Relaxed structures from a DFT study of Mg on Si's site at the Si core of the 30° Shockley partial in SiC (F-43m)

They can include metastable forms and reference structures, such as a clean host or a free molecule. Learned potentials proposed many of the starting structures, and made any amorphous part.

The defect in the dipole's cell (C288MgSi287, net moment 2 μB), relaxed in r2SCAN:
576
Lattice="16.4965 -15.1155 0.7512 15.6266 15.1155 -0.6638 0 0 12.3218" pbc="T T T"
C 9.597 7.227 -0.271
Si 20.335 5.351 -0.167
C 20.331 7.226 -0.178
Si 11.398 7.847 -0.188
Mg 16.748 7.86 -0.16
Si 22.094 7.862 -0.234
C 11.419 9.75 -0.171
C 16.853 2.193 -0.052
Si 13.259 2.813 -0.091
Si 18.614 2.83 -0.08
C 13.198 4.676 -0.141
C 18.575 4.706 -0.128
Si 14.971 5.344 -0.124
C 14.81 7.154 -0.121
C 16.78 9.923 -0.082
Si 13.226 10.365 -0.108
Si 18.533 10.387 -0.123
C 18.59 12.28 -0.072
Si 11.663 0.294 0.041
Si 16.935 0.312 0.034
C 13.265 12.266 -0.043
Si 15.07 12.904 -0.021
C 9.972 -0.369 0.116
Si 9.987 -2.254 0.229
Si 20.63 -2.194 0.186
C 22.518 -5.336 0.321
C 24.32 -2.764 0.339
Si 8.252 -4.815 0.364
Si 24.314 -4.691 0.392
C 8.274 -2.995 0.36
C 6.467 -5.391 0.451
Si 4.712 -2.22 0.547
Si 26.15 -2.18 0.647
C 4.74 -0.324 0.658
Si 3.048 0.322 0.742
C 31.675 -0.311 0.836
C 26.297 -0.283 0.937
Si 29.925 0.323 0.888
C 3.235 2.215 0.912
Si 5.057 2.82 0.973
Si 26.523 2.901 1.134
C 5.095 4.714 1.058
C 26.546 4.768 1.165
Si 6.901 5.316 1.191
Si 8.703 7.867 1.244
C 7.368 -0.503 1.261
C 8.781 2.142 1.317
C 24.751 2.347 1.256
C 10.515 4.697 1.331
Si 22.993 5.392 1.287
C 22.991 7.256 1.291
Si 10.561 2.806 1.384
Si 21.265 2.849 1.408
C 15.898 4.705 1.426
C 21.238 4.728 1.365
Si 12.305 5.333 1.378
Si 17.678 5.307 1.42
C 12.265 7.225 1.384
Si 14.068 7.837 1.389
Si 19.463 7.864 1.376
C 14.102 9.743 1.433
C 19.436 9.74 1.397
Si 15.897 10.395 1.435
C 23.09 -0.312 1.505
C 14.178 2.189 1.474
C 19.517 2.198 1.468
Si 15.947 2.825 1.474
C 15.921 12.294 1.526
Si 17.718 12.902 1.492
C 12.525 -0.328 1.621
C 17.846 -0.321 1.589
Si 9 0.267 1.571
Si 14.28 0.309 1.585
Si 19.597 0.318 1.56
Si 24.727 0.529 1.587
C 17.778 7.143 1.61
C 14.397 -12.897 1.687
Si 16.185 -12.269 1.668
C 16.229 -10.379 1.728
Si 18.017 -9.754 1.741
Si 16.22 -4.719 1.739
C 16.174 -2.835 1.69
Si 12.61 -2.21 1.707
Si 17.942 -2.205 1.688
Si 12.692 -9.732 1.776
C 12.693 -7.854 1.795
C 18.03 -7.863 1.765
Si 14.467 -7.229 1.764
Si 19.818 -7.24 1.801
C 14.447 -5.346 1.753
C 19.81 -5.348 1.783
Si 10.889 -4.733 1.815
Si 21.597 -4.717 1.832
C 10.857 -2.853 1.781
C 21.558 -2.826 1.768
Si 7.36 -2.303 1.841
Si 23.334 -2.166 1.793
C 23.409 -7.888 1.921
Si 9.139 -7.245 1.893
C 9.128 -5.379 1.907
C 25.217 -5.333 1.967
Si 5.576 -4.759 2.005
C 5.593 -2.888 2.036
Si 27.027 -4.732 2.11
Si 5.797 0.276 2.114
C 27.064 -2.832 2.181
Si 28.887 -2.218 2.257
C 2.187 -0.316 2.276
Si 0.44 0.319 2.323
C 29.028 -0.318 2.407
Si 27.302 0.328 2.492
C 5.987 2.155 2.505
C 27.378 2.228 2.639
Si 25.663 5.39 2.729
Si 7.814 2.743 2.78
Si 23.889 2.952 2.826
C 7.808 4.662 2.768
C 23.88 4.8 2.814
Si 9.601 5.318 2.842
C 9.591 7.226 2.816
C 22.166 2.223 2.946
C 13.217 4.707 2.939
Si 20.345 5.349 2.914
C 14.977 7.226 2.949
C 20.348 7.228 2.919
Si 11.386 7.851 2.897
Si 22.11 7.872 2.852
C 11.415 9.752 2.914
C 11.482 2.183 2.967
C 16.857 2.193 3.028
Si 13.265 2.821 2.991
Si 18.621 2.817 3.007
C 18.586 4.692 2.971
Si 15.002 5.34 2.956
Si 16.751 7.866 2.972
C 16.772 9.751 2.979
Si 13.219 10.368 2.968
Si 18.555 10.367 2.954
C 13.256 12.267 3.044
C 18.599 12.262 3.005
C 15.194 -0.323 3.132
C 20.491 -0.315 3.128
Si 11.585 0.303 3.134
Si 16.946 0.311 3.115
Si 22.222 0.333 3.053
Si 15.055 12.911 3.066
C 17.056 -12.899 3.197
Si 13.531 -12.26 3.247
Si 18.855 -12.274 3.21
C 13.513 -2.84 3.246
Si 15.273 -2.205 3.219
C 9.792 -0.343 3.216
C 13.567 -10.372 3.3
C 18.903 -10.382 3.283
Si 20.7 -9.764 3.339
Si 15.348 -9.746 3.278
C 15.355 -7.859 3.3
Si 11.806 -7.232 3.347
Si 17.136 -7.234 3.301
C 11.788 -5.356 3.34
C 17.121 -5.346 3.289
Si 13.554 -4.721 3.294
Si 18.902 -4.721 3.306
C 18.856 -2.834 3.253
Si 9.945 -2.218 3.314
Si 20.629 -2.2 3.269
C 10.037 -7.864 3.407
C 20.718 -7.866 3.356
Si 22.513 -7.244 3.433
C 22.521 -5.332 3.4
C 24.331 -2.751 3.413
C 6.461 -5.372 3.532
Si 8.22 -4.733 3.451
Si 24.317 -4.685 3.469
C 8.183 -2.817 3.452
Si 4.766 -2.243 3.622
Si 26.181 -2.191 3.722
C 4.945 -0.347 3.714
Si 3.144 0.305 3.805
C 31.652 -0.309 3.931
C 26.42 -0.316 4.032
Si 29.91 0.324 3.979
Si 24.777 0.527 3.962
C 3.258 2.201 3.986
Si 5.072 2.809 4.047
C 5.1 4.708 4.131
Si 26.542 2.908 4.215
C 26.554 4.772 4.246
C 24.785 2.341 4.342
Si 6.903 5.316 4.268
Si 8.7 7.868 4.325
C 8.749 2.126 4.417
C 10.515 4.692 4.412
C 21.242 4.726 4.447
Si 22.996 5.392 4.372
C 12.295 7.223 4.447
C 22.995 7.255 4.376
Si 10.551 2.796 4.472
Si 21.268 2.848 4.487
C 15.904 4.71 4.507
Si 12.31 5.33 4.462
Si 17.677 5.337 4.498
C 17.661 7.221 4.502
Si 14.087 7.85 4.485
Si 19.434 7.851 4.46
C 14.102 9.743 4.511
C 19.429 9.729 4.482
Si 15.89 10.373 4.526
C 23.206 -0.275 4.614
Si 14.285 0.311 4.647
C 14.184 2.195 4.552
C 19.521 2.195 4.553
Si 15.953 2.827 4.554
C 15.931 12.266 4.584
Si 17.721 12.895 4.566
Si 16.182 -12.267 4.749
C 12.534 -0.327 4.669
C 17.846 -0.321 4.677
Si 19.597 0.315 4.65
C 14.392 -12.896 4.768
C 16.228 -10.377 4.81
Si 18.016 -9.75 4.822
C 18.031 -7.86 4.845
Si 14.469 -7.227 4.846
C 14.448 -5.345 4.836
Si 16.221 -4.718 4.822
C 10.858 -2.857 4.836
C 16.175 -2.834 4.774
C 21.577 -2.814 4.847
Si 12.611 -2.21 4.774
Si 17.942 -2.205 4.771
Si 8.928 0.262 4.823
Si 12.698 -9.729 4.857
C 12.696 -7.852 4.877
Si 19.819 -7.237 4.882
C 19.815 -5.343 4.864
Si 10.891 -4.735 4.882
Si 21.604 -4.71 4.911
Si 23.364 -2.149 4.877
C 23.408 -7.888 5.001
Si 9.143 -7.246 4.956
C 9.13 -5.382 4.953
C 25.215 -5.331 5.048
Si 5.572 -4.769 5.099
C 5.577 -2.901 5.149
Si 7.336 -2.297 5.102
Si 27.024 -4.733 5.195
C 27.06 -2.835 5.274
Si 28.881 -2.214 5.345
C 2.199 -0.321 5.32
Si 0.449 0.32 5.381
Si 5.719 0.29 5.367
C 29.01 -0.314 5.51
Si 27.27 0.341 5.578
C 5.954 2.178 5.603
C 7.34 -0.49 5.682
C 27.382 2.232 5.724
C 7.804 4.671 5.849
Si 25.663 5.393 5.806
Si 7.796 2.758 5.871
Si 23.897 2.913 5.888
C 23.89 4.775 5.891
Si 9.604 5.32 5.924
C 9.603 7.229 5.89
Si 22.097 7.86 5.931
C 11.499 2.186 6.046
C 22.169 2.226 6.023
C 13.222 4.711 6.02
C 18.578 4.707 6.035
Si 15.004 5.34 6.042
Si 20.341 5.348 5.993
C 14.982 7.226 6.03
C 20.33 7.223 5.984
Si 11.403 7.85 5.975
Si 16.763 7.853 6.036
C 11.42 9.749 5.992
Si 18.546 10.36 6.04
Si 22.265 0.353 6.113
C 16.856 2.195 6.109
Si 13.273 2.827 6.071
Si 18.618 2.827 6.083
C 16.768 9.74 6.059
Si 13.221 10.367 6.055
C 18.568 12.248 6.089
C 13.265 12.264 6.121
Si 15.069 12.897 6.143
C 15.178 -0.32 6.214
C 20.524 -0.314 6.199
Si 11.668 0.302 6.203
Si 16.938 0.312 6.197
C 17.061 -12.9 6.273
Si 13.535 -12.26 6.33
Si 18.86 -12.275 6.286
C 13.504 -2.835 6.328
C 18.863 -2.832 6.332
Si 15.267 -2.203 6.299
Si 20.639 -2.197 6.345
C 9.975 -0.362 6.276
C 13.569 -10.372 6.382
C 18.904 -10.383 6.358
Si 20.702 -9.768 6.415
Si 15.349 -9.745 6.36
C 15.357 -7.858 6.381
C 20.717 -7.869 6.435
Si 11.804 -7.227 6.427
Si 17.137 -7.233 6.382
C 11.78 -5.349 6.421
C 17.124 -5.345 6.369
Si 13.55 -4.717 6.374
Si 18.905 -4.72 6.386
Si 9.989 -2.251 6.39
C 10.033 -7.852 6.487
Si 22.511 -7.246 6.513
C 22.518 -5.335 6.481
Si 8.254 -4.815 6.526
C 8.275 -2.994 6.52
C 24.321 -2.761 6.499
C 6.466 -5.393 6.612
Si 24.313 -4.69 6.551
Si 4.704 -2.236 6.708
Si 26.152 -2.192 6.8
C 4.734 -0.338 6.818
Si 3.046 0.318 6.903
C 31.68 -0.318 7.003
C 26.31 -0.291 7.083
Si 29.931 0.32 7.05
C 3.235 2.211 7.073
Si 5.057 2.819 7.134
C 5.095 4.713 7.219
Si 26.542 2.905 7.288
C 26.549 4.768 7.325
C 7.368 -0.502 7.42
C 24.766 2.336 7.424
Si 6.901 5.316 7.351
Si 22.997 5.389 7.444
C 23.001 7.253 7.448
Si 8.702 7.866 7.403
C 8.784 2.144 7.478
Si 10.565 2.81 7.546
C 10.523 4.701 7.49
C 21.243 4.725 7.521
Si 12.314 5.335 7.546
C 12.3 7.226 7.527
C 17.662 7.221 7.544
Si 19.436 7.848 7.537
Si 24.757 0.527 7.61
C 14.181 2.195 7.635
C 19.523 2.189 7.623
Si 15.952 2.828 7.638
Si 21.266 2.849 7.562
C 15.905 4.71 7.589
Si 17.681 5.338 7.577
Si 14.095 7.849 7.577
C 14.104 9.742 7.595
C 19.432 9.73 7.559
Si 15.895 10.366 7.619
C 17.852 -0.321 7.75
C 23.133 -0.301 7.703
Si 9 0.269 7.732
Si 14.28 0.312 7.746
Si 19.605 0.315 7.718
C 15.931 12.262 7.669
Si 17.719 12.893 7.659
C 14.401 -12.899 7.849
Si 16.188 -12.268 7.829
Si 17.944 -2.204 7.848
C 12.526 -0.325 7.781
C 16.23 -10.378 7.89
Si 18.018 -9.753 7.902
Si 12.696 -9.73 7.936
C 18.031 -7.862 7.926
Si 14.468 -7.228 7.925
C 14.448 -5.346 7.913
C 19.812 -5.346 7.944
Si 16.222 -4.718 7.9
C 10.857 -2.852 7.941
C 16.176 -2.834 7.851
C 21.566 -2.822 7.931
Si 12.61 -2.208 7.867
C 12.694 -7.853 7.956
Si 19.819 -7.239 7.963
Si 10.89 -4.732 7.976
Si 21.599 -4.717 7.993
Si 7.358 -2.304 8.001
Si 23.347 -2.177 7.964
C 23.409 -7.887 8.08
Si 9.144 -7.245 8.052
C 9.129 -5.379 8.068
C 25.216 -5.333 8.127
Si 5.574 -4.765 8.17
C 5.59 -2.893 8.197
Si 27.026 -4.733 8.272
C 27.06 -2.831 8.341
Si 5.795 0.272 8.275
Si 28.883 -2.221 8.419
C 2.187 -0.323 8.436
Si 0.442 0.32 8.483
C 29.017 -0.319 8.567
Si 27.299 0.341 8.646
C 5.986 2.153 8.664
C 27.381 2.232 8.8
Si 7.814 2.742 8.941
C 7.808 4.662 8.927
Si 25.664 5.39 8.888
Si 23.878 2.946 8.985
C 23.883 4.791 8.974
Si 9.602 5.317 9.003
C 9.595 7.227 8.965
C 20.36 7.229 9.048
Si 22.107 7.868 9.001
C 11.482 2.183 9.129
C 22.161 2.227 9.108
C 13.217 4.706 9.102
C 18.588 4.68 9.097
Si 15.005 5.34 9.128
Si 20.341 5.351 9.067
C 14.988 7.223 9.115
Si 16.788 7.837 9.118
Si 11.393 7.85 9.051
C 16.778 9.739 9.144
C 11.417 9.753 9.071
Si 13.222 10.365 9.142
Si 18.556 10.362 9.125
Si 22.219 0.348 9.222
C 16.857 2.192 9.187
Si 13.266 2.822 9.155
Si 18.621 2.82 9.154
C 13.256 12.267 9.202
C 18.6 12.261 9.168
Si 15.056 12.907 9.219
C 15.193 -0.323 9.29
C 20.498 -0.315 9.289
Si 11.585 0.303 9.296
Si 16.944 0.312 9.274
C 17.059 -12.899 9.358
Si 13.538 -12.258 9.408
Si 18.857 -12.274 9.371
C 18.903 -10.382 9.443
Si 15.349 -9.745 9.439
C 17.122 -5.346 9.45
C 13.513 -2.841 9.406
C 18.858 -2.833 9.414
Si 15.272 -2.205 9.378
Si 20.632 -2.2 9.432
C 9.791 -0.343 9.377
C 13.568 -10.371 9.461
Si 20.7 -9.764 9.499
C 15.355 -7.858 9.462
C 20.718 -7.866 9.517
Si 11.805 -7.232 9.508
Si 17.136 -7.233 9.463
C 11.788 -5.357 9.501
Si 13.554 -4.721 9.454
Si 18.902 -4.721 9.467
Si 9.945 -2.219 9.474
C 10.037 -7.866 9.567
Si 22.513 -7.245 9.594
C 22.519 -5.334 9.562
Si 8.218 -4.734 9.612
Si 24.316 -4.693 9.633
C 8.182 -2.817 9.612
C 24.326 -2.76 9.58
C 6.461 -5.374 9.692
Si 4.765 -2.244 9.785
Si 26.168 -2.203 9.879
C 4.946 -0.348 9.875
Si 3.145 0.305 9.966
C 31.646 -0.31 10.08
Si 29.905 0.325 10.138
C 3.259 2.201 10.146
C 26.373 -0.311 10.162
Si 5.072 2.81 10.207
Si 24.753 0.527 10.262
C 5.101 4.709 10.291
Si 26.545 2.909 10.374
C 26.549 4.77 10.408
Si 6.903 5.315 10.428
C 24.778 2.333 10.501
Si 22.989 5.394 10.532
C 17.761 7.148 10.502
C 22.991 7.256 10.531
Si 8.704 7.866 10.483
C 8.747 2.123 10.577
Si 10.548 2.792 10.633
C 10.508 4.688 10.572
C 21.235 4.73 10.606
Si 12.303 5.327 10.627
Si 17.688 5.34 10.632
C 12.271 7.221 10.592
Si 19.434 7.838 10.595
C 19.43 9.728 10.645
C 14.182 2.189 10.713
C 19.513 2.198 10.708
Si 15.95 2.832 10.715
Si 21.257 2.854 10.652
C 15.904 4.708 10.67
Si 14.079 7.832 10.667
C 14.107 9.739 10.674
Si 15.904 10.383 10.709
C 15.926 12.289 10.729
Si 17.722 12.902 10.73
C 12.533 -0.331 10.829
C 17.84 -0.321 10.833
C 23.192 -0.28 10.786
Si 14.284 0.309 10.807
Si 19.588 0.319 10.81
C 14.391 -12.896 10.931
Si 16.182 -12.267 10.91
C 16.173 -2.835 10.934
Si 12.61 -2.213 10.934
Si 17.94 -2.204 10.931
C 16.227 -10.377 10.97
Si 18.016 -9.75 10.983
Si 12.696 -9.73 11.019
C 12.693 -7.853 11.039
C 18.03 -7.86 11.006
Si 14.467 -7.228 11.007
Si 19.819 -7.237 11.044
C 14.447 -5.346 10.996
C 19.814 -5.343 11.025
Si 10.89 -4.737 11.043
Si 16.22 -4.719 10.982
C 10.857 -2.859 10.996
C 21.574 -2.813 11.011
Si 23.361 -2.162 11.049
Si 8.927 0.26 10.984
Si 9.139 -7.247 11.116
C 9.129 -5.383 11.113
Si 21.603 -4.712 11.075
C 23.411 -7.889 11.16
C 25.216 -5.333 11.208
Si 5.567 -4.77 11.261
C 5.58 -2.899 11.31
Si 7.336 -2.297 11.262
Si 27.025 -4.732 11.356
C 27.055 -2.827 11.432
Si 28.878 -2.214 11.505
C 2.199 -0.313 11.479
Si 0.447 0.32 11.538
Si 5.721 0.294 11.527
C 28.989 -0.312 11.661
C 7.34 -0.489 11.842
Si 27.248 0.35 11.759
C 5.955 2.181 11.762
C 27.373 2.236 11.886
Si 7.795 2.758 12.032
C 7.802 4.67 12.01
C 23.882 4.778 12.048
Si 25.657 5.393 11.971
Si 23.881 2.916 12.066
Si 9.6 5.319 12.084
C 11.489 2.171 12.206
C 22.156 2.225 12.182
Si 22.241 0.346 12.291
C 17.06 -12.899 12.432
Si 18.86 -12.274 12.446
C 15.176 -0.322 12.374
C 20.501 -0.309 12.353
Si 13.53 -12.259 12.493
C 13.566 -10.373 12.543
C 18.904 -10.383 12.518
Si 15.348 -9.746 12.521
C 15.356 -7.859 12.542
Si 17.136 -7.234 12.543
C 17.122 -5.346 12.53
Si 13.548 -4.719 12.535
Si 18.902 -4.72 12.548
C 13.502 -2.836 12.488
C 18.858 -2.833 12.492
Si 15.265 -2.204 12.46
Si 20.702 -9.769 12.576
C 10.027 -7.853 12.648
C 20.719 -7.869 12.596
Si 11.8 -7.228 12.59
C 11.779 -5.35 12.582
Si 22.513 -7.247 12.674
